{"formula": "ZnSnO3 in the amorphous state", "case": "reaction Sn-O + NH3 → Sn-NH2 + H-O of one molecule with one Sn-O bond, at the TS, attacked Sn[6O] on a representative 2.04 Å bond, leaving O[2Sn, 1Zn] at 127° and 128° to the bond", "xc": "r2SCAN+rVV10", "remark": "a learned potential made the glass; other bonds change too; a higher saddle may lie on the way", "partial charge of the attacked tin from Bader analysis [e]": 2.50, "leaving O Bader charge [e]": -1.30, "QTAIM charge of the molecule's N atom [e]": -1.39, "q_Bader(transferred H) [e]": 0.60}
{"formula": "Ti2AlC", "sg": "P63/mmc", "case": "titanium-site chromium", "xc": "DFT-r2SCAN", "Bader charge on Cr [e]": 0.77, "Cr site moment, m(Cr) [μ_B]": 1.77, "relaxation volume [Å^3]": -5.5, "d_min(Cr-C) [angstrom]": 2.04}
{"formula": "gas-phase ligand exchange Sc(acac)3 + AlH3 → ScH(acac)2 + AlH2(acac)", "case": "acac: acetylacetonate", "xc": "ωB97X-D3(BJ)", "entropy of reaction at 298 K and 1 bar [J/(mol K)]": 24.9, "ZPE contribution to the enthalpy of reaction [kJ mol⁻¹]": 6.4}
{"formula": "the reaction Ni(Cp)* + H* → Ni* + CpH* on Al-terminated Ni2Al3(10-11)", "xc": "harmonic transition-state theory on RPBE//rev-vdW-DF2", "remark": "the saddle is only one stage's, and another may be higher; DFT didn't follow the whole path", "200 °C forward rate constant per site at unit coverages, log10(k/s⁻¹)": -16.2, "300 °C forward rate constant per site at unit coverages, log10(k/s⁻¹)": -11.6, "400 °C forward rate constant per site at unit coverages, log10(k/s⁻¹)": -8.3, "log10 of the site-normalized backward rate constant in s⁻¹ at unit coverages, 300 °C": -1.0}
{"formula": "a-In–Ga–Zn–O with cation ratio In:Ga:Zn = 10:1:1", "case": "In atom (neighbours O at 2.08, 2.10, 2.17, 2.18, 2.26 and 2.27 Å; nearest metal Zn at 3.01 Å; 2.6 Å from the defect) at interstitial H (charge +1; as a hydroxyl; nearest metals In at 2.6 Å, In at 2.6 Å, Zn at 2.7 Å, In at 2.8 Å and In at 3.3 Å)", "xc": "LAK ΔSCF on r2SCAN geometries", "remark": "not checked against measurements; a learned potential made the glass; without the cell's charged background, about 0.2 eV higher per unit of positive charge", "In 3d XPS binding energy shift vs. the mean over In atoms in the defect-free film [eV]": -0.25}
{"formula": "monoclinic ZrO2", "sg": "P21/c", "case": "oxygen-site nitrogen, oxygen site having 3 zirconium neighbours, mean distance 2.09 Å, excess of spin-up over spin-down worth 1 μB at charge +4 and 0 μB at charge +3, charge +3 relaxed to a metastable form", "xc": "DD-r2SCAN", "remark": "it has rearranged away from the named sites; one charge is never the lowest (negative U); such values missed their lab check", "0 K emission peak width (FWHM) for capture of a CBM electron by the +4 charge state [eV]": 0.53}
{"formula": "ZnEt2 adsorbed on bare β-Si3N4(10-10)", "case": "adsorbed as the whole molecule, 0.76 per square nanometre", "xc": "HSE06-D3//r2SCAN+rVV10", "remark": "not checked against measurements; at best metastable, as a reacted form is lower in r2SCAN+rVV10", "ΔE_ads (negative means binding) [eV]": -1.70}
{"formula": "γ-InSe", "sg": "R3m", "case": "interstitial Fe", "xc": "DD-RSH-CAM", "remark": "a lower state may be missing; less sure for a partly filled d or f shell; a charge may not be stable; this method missed its lab check", "trap level E_t − E_v (2+/1+) [eV]": 1.20, "trap depth E_c − E_t (2+/1+) [eV]": 0.25, "trap level E_t − E_v (1+/0) [eV]": 1.35, "donor ionization energy (1+/0) [eV]": 0.10}
{"formula": "wurtzite Al0.75Sc0.25N co-doped with Zn (2.08% of cation sites) and Zr (2.08% of cation sites)", "case": "0 GPa, one Al34Sc12ZrZnN48 quasirandom supercell, lowest of the unconstrained ferroelectric switching paths found, 48 formula units", "xc": "DFT (LDA)", "remark": "not checked against measurements", "switching barrier E_b [meV per formula unit]": 70.1}
{"formula": "AlN(10-10) with one NH2 adsorbed at each top-layer Al site and one H at each top-layer N site", "case": "surface N atom (bonded to 2 H and Al, and to Al of the adsorbate; donating 2 H bonds to N; level with the adsorbate-free surface's top heavy atom) beside the adsorbed product of the step N-AlEt2* + N2H4 → N-AlEt(NHNH2)* + C2H6 (earlier: AlEt3 monomer binds at N-H and loses Et as C2H6), at a coverage of 1.08/nm²", "xc": "r2SCAN+rVV10", "remark": "the product may have lower forms", "bond length d(N-H) [angstrom]": 1.02, "bond length d(N-Al) [angstrom]": 1.88, "N–Al bond length to the adsorbate [angstrom]": 1.94, "shortest donated H···N hydrogen-bond length [angstrom]": 2.17}
{"formula": "bulk CoF2", "sg": "P42/mnm", "case": "etch reaction CoF2(s) + Hhfac(g) → CoF(hfac)(g) + HF(g)", "xc": "r2SCAN+rVV10", "energy change of the overall reaction per etched atom [eV]": 2.38}
{"formula": "InAl3As4", "sg": "P-43m", "case": "indium-site rhodium, chemically ordered alloy", "xc": "r2SCAN with HSE06 band edges", "remark": "such peaks were too low in GaN", "peak emission energy E_em for electron capture at charge 0 (if radiative) [eV]": 0.89}
{"formula": "a-InGaO (In:Ga = 1:5)", "case": "Ga atom (bonded to 4 O; 2.11 Å from the defect) at an O vacancy with two H 4.0 and 5.8 Å away (charge +2; as one H on metal and a hydroxyl; the missing O was bonded to 3 Ga; the metals nearest to the vacant site are Ga at 2.1 Å, Ga at 2.2 Å, Ga at 2.6 Å, Ga at 2.8 Å and Ga at 3.0 Å)", "xc": "HSE06 on r2SCAN geometries", "remark": "such values missed their lab check; a learned potential made the glass; includes a lasting rearrangement of the glass; the sign means little, as η is near 1", "C_Q (e²qQ/h) of ⁷¹Ga [MHz]": 21.0}
{"formula": "bare Cu(100)", "case": "band of the symmetric Cu-N stretch of N bonded to two C and two Cu (mixed with the motion of the slab's own bonds; one mode per cell) at the reacting site after the step SiMe3(NMe2) → SiMe3* + NMe2*, 1.0 nm² cell", "xc": "DFT-PBEsol", "remark": "the product may have lower forms", "average length of the stretching bonds [angstrom]": 1.982}
{"formula": "rutile (TiO2)", "case": "hydrogen in an interstitial position adjacent to titanium-site gallium, charge state 0", "xc": "DFT-r2SCAN", "remark": "such values missed their lab check", "initial-state O 1s core-level binding-energy shift relative to the perfect crystal (single atom 3.0 Å from the defect center, lower value of the 2 inequivalent sites at that distance) [eV]": -0.09, "initial-state O 1s core-level shift (CLS, binding-energy scale) from pristine bulk for one atom in the shell 3.0 Å from the defect center, higher in value of the shell's 2 site classes [eV]": 0.01, "O 1s XPS binding energy shift from the pristine host (initial-state approximation, one atom 3.5 Å away from the defect center) [eV]": -0.05, "O 1s XPS binding energy shift from the pristine host (initial-state approximation, one atom 4.3 Å away from the defect center) [eV]": 0.18, "O 1s XPS binding energy shift from the pristine host (initial-state approximation, one atom 4.7 Å away from the defect center) [eV]": 0.12}
{"formula": "an O vacancy near the interface of SiO2 on Si(001) (model 3)", "case": "5.7 Å into the amorphous SiO2 from interface 1, total charge 0, reaction: Si-Si + NH3 → Si-NH2 + H-Si", "xc": "RPBE + transition-state theory with a kT/h prefactor", "remark": "one path at one site in one model; an end point may not be fully relaxed; may include a change elsewhere in the stack; more than one step, with one saddle converged; not checked against measurements", "decadic logarithm of the ZPVE-corrected rate constant of the reverse reaction in s⁻¹ at 125 °C": -13.9, "decadic logarithm of the ZPVE-corrected rate constant of the reverse reaction in s⁻¹ at 400 °C": -2.7}
{"formula": "oxygen vacancy near the HfO2/GaAs(110) interface", "case": "3.2 Å into the amorphous HfO2 from interface 1, the upper (110) face of GaAs against HfO2, at a site bonded to 4 Hf, Fermi level at the VBM of GaAs, against O2 molecules", "xc": "DFT-HSE06", "remark": "one site in one model; a lower structure may be missing; not checked against measurements", "formation energy of the +2 charge state [eV]": 5.46}
{"formula": "a-C:H with a hydrogen content of 36 at.% (simulation cell C96H54)", "case": "reaction C=C + NH3 → C(NH2)-CH of one molecule with one C=C bond, 3-bond average, typical sites", "xc": "r2SCAN+rVV10", "remark": "barely checked against measurements; the glass is a bond-switching model; probably about 0.2 eV too low, to judge by coupled cluster on molecules", "energy of the activated complex relative to the free gas and the bare glass [eV]": 3.22, "E_act with respect to the molecule's most favorable state next to the bond [eV]": 3.33}
{"formula": "a-GaZnO (Ga:Zn = 2:1)", "case": "Zn atom (bonded to 4 O; 2.69 Å from the defect) at interstitial H (charge -1; as a hydroxyl; nearest metals Ga at 2.4 Å, Zn at 2.7 Å, Ga at 2.8 Å, Ga at 3.0 Å and Ga at 3.0 Å)", "xc": "DFT-r2SCAN", "remark": "such values missed their lab check; a learned potential made the glass; metals trap two of the electrons", "C_Q (e²qQ/h) of ⁶⁷Zn [MHz]": 22.2, "electric field gradient asymmetry parameter": 0.42}
{"formula": "the reaction AlCl3* → AlCl2* + Cl* on Al-terminated Al3Ta(110) precovered with 17.2 Al per nm²", "case": "1.4 nm² cell", "xc": "RPBE//rev-vdW-DF2", "remark": "the saddle has no imaginary mode on a rigid slab", "activation energy (E_a) relative to the adsorbed reactant state [eV]": 0.26, "TS energy vs. gas-phase reactant [eV]": -0.18, "E_TS(covered) − E_TS(clean), both relative to the gas phase [eV]": 0.83}
{"formula": "clean platinum (111) surface", "case": "reaction AlMe2(OiPr) → AlMe(OiPr)* + Me* (dissociative adsorption), A = 1.07 nm² per surface cell", "xc": "rev-vdW-DF2//r2SCAN+rVV10", "remark": "r2SCAN+rVV10 missed its lab check on barriers; a higher saddle may lie on the way; a lower path may exist; its electronic state is in doubt; the saddle covers only a later part of the step", "ΔE‡ (from an intermediate) [eV]": 0.02, "E_TS relative to separated reactants [eV]": -2.36}
{"formula": "c-BAs", "case": "molybdenum in an interstitial position, neutral charge state", "xc": "DFT-PBEsol", "remark": "from a small supercell, whose images affect the defect strongly; the force constants are rough", "Mo–B bond-stretching force constant (4 nearest B neighbours) [eV/Å²]": 6.5, "Mo–As bond-stretching force constant (6 nearest As neighbours) [eV/Å²]": 8.8}
{"formula": "the reaction Cu(hfac)(vtms)* + H* → Cu(vtms)* + Hhfac* on Al-terminated θ-CuAl2(001) precovered with 13.7 H per nm²", "case": "1.83 nm² cell, Hhfac: hexafluoroacetylacetone (enol), hfac: hexafluoroacetylacetonate, vtms: vinyltrimethylsilane, SiC5H12", "xc": "harmonic transition-state theory on r2SCAN+rVV10//rev-vdW-DF2", "remark": "the same calculation in rev-vdW-DF2 missed its lab check on clean surfaces' barriers; the surface itself rearranges; the layer rearranges into a higher form than its reference, and a lower one may exist; it may split as it lands; may include a further rebuilding of the surface; may be too fast, as any rise to the separated fragments isn't counted", "200 °C forward rate constant per site at unit coverages, log10(k/s⁻¹)": -8.2, "300 °C forward rate constant per site at unit coverages, log10(k/s⁻¹)": -4.4, "400 °C forward rate constant per site at unit coverages, log10(k/s⁻¹)": -1.7}
{"formula": "Si0.5Ge0.5(100) with Si–OH and Ge–H on every dimer, alternating sides along the dimer row", "case": "O atom (bonded to 2 Si of the surface) of reacted N2O (split into N2 (with no bond to the surface) and O (on Si)), at a coverage of 0.82/nm²", "xc": "HSE06 ΔSCF on r2SCAN+rVV10 geometries", "remark": "one random arrangement of the alloy; other products may be lower", "O 1s core ionization energy (relative to the vacuum level of the surface with no adsorbate, calibrated using one experimental peak) [eV]": 535.57}
{"formula": "a bilayer of PtSSe (S-Pt-Se from the bottom) on PtS2 midway between AbC AcB and AbC BaC stacking", "case": "sites lettered from the bottom, anions in capitals, strained to a common lattice", "xc": "rev-vdW-DF2", "remark": "not checked against measurements", "electrostatic potential of the top vacuum region relative to the bottom one [mV]": 690.0}
{"formula": "Ta2C", "sg": "P-3m1", "case": "oxygen in an interstitial position, lowest-energy site, O referenced to H2O with H2 as by-product", "xc": "r2SCAN+rVV10 on rescaled r2SCAN geometries", "remark": "not checked against measurements", "solution energy without ZPE correction [eV]": 0.10, "energy of solution corrected for zero-point vibrations using r2SCAN frequencies [eV]": -0.08}
{"formula": "β-ZrF4(100) plus one ZrF4 formula unit", "case": "reaction Zr* + 4 F* + 4 Ga(NMe2)3(g) → Zr(NMe2)4(g) + 4 GaF(NMe2)2(g) at the added Zr atom (originally bonded to 6 F), surface area of 1.54 nm² per cell", "xc": "RPBE//r2SCAN+rVV10", "remark": "r2SCAN+rVV10 missed its lab check on which materials etch", "energy change of the overall reaction per etched atom [eV]": 1.48}
{"formula": "Si–Ge bond cleavage in Si(OH)2F-GeH3 (a cluster model of SiGe) by F⁻ in aqueous solution", "case": "3 added explicit waters, c(etchant) = 1 mol/L, along the associative path", "xc": "ωB97M-V/SMD//B3LYP-D4", "remark": "this method missed its lab check; ωB97M-V's barriers for Ge and SiGe are far above those from measured etch rates", "gas-phase electronic energy component of the Gibbs free energy of activation at 25 °C [kJ mol⁻¹]": -133.9, "continuum solvation contribution to ΔG‡ at 25 °C [kJ mol⁻¹]": 96.6, "zero-point energy contribution to the Gibbs free energy of activation at 25 °C [kJ mol⁻¹]": 9.5, "thermal enthalpy correction to ΔG‡ (excluding ZPE) at 25 °C [kJ mol⁻¹]": -3.7, "entropic contribution (−TΔS‡) to the Gibbs free energy of activation at 25 °C [kJ mol⁻¹]": 62.4}
{"formula": "HfSiO4", "sg": "I41/amd", "case": "Al on Si's site next to N on O's site, charge +3, spin 1/2, about C1 symmetry, nucleus: Si with 4 O at 1.62 to 1.64 Å, 3.02 Å from the atom with the most spin", "xc": "DD-PBE0 on HSE06 geometries", "spin density integrated over the atom's Voronoi cell [electrons]": 0.001}
{"formula": "clean (110)-oriented InP surface", "case": "N atom (in N2, which has no bond to the surface; bonded to N; one of 2 alike) of reacted N2O (split into N2 (with no bond to the surface) and O (on P)), at a coverage of 0.68/nm²", "xc": "r2SCAN ΔSCF on r2SCAN+rVV10 geometries", "remark": "not checked against measurements; other products may be lower; less sure, as electrons probably drifted into a level that the hole pulls down; a charge-transfer final state, so the main line may lie higher", "N 1s binding energy shift relative to N bonded to N in gas-phase N2O [eV]": -2.40, "N 1s binding-energy shift due to final-state effects (relative to N bonded to N in N2O gas) [eV]": -3.10}
{"formula": "gas-phase conversion of AlHCl2 to AlH2Cl via protonolysis by H2 with release of HCl", "xc": "ωB97X-D3(BJ)", "Al-H distance (new bond, first product) [angstrom]": 1.57, "Mayer bond order between the newly bonded Al and H atoms in the first product": 0.95, "Hirshfeld partial charge on the Al atom of the first product [e]": 0.52, "length of the new hydrogen–chlorine bond in the second reaction product [angstrom]": 1.28, "Mayer bond order of the new H-Cl bond in the second product": 0.99}
{"formula": "polar orthorhombic (Pca21) HfO2 with S on 3.12% of the anion sites", "case": "Hf32O62S2 supercell, cell shape and volume relaxed to zero stress", "xc": "DFT (LDA)", "remark": "not checked against measurements", "K_VRH [GPa]": 228, "shear modulus (Voigt–Reuss–Hill average) [GPa]": 111}